## NbBr$_5$ (space group P$\bar{1}$), structure from r2SCAN with the rVV10 vdW correction
G0W0@r2SCAN results
calculated least direct gap: 3.08 eV

## AgAuTe4 (space group P2/c)
HSE06+D3 results
elastic constant C33: 114 GPa
elastic constant C44: 21.0 GPa
elastic constant C66: 43.4 GPa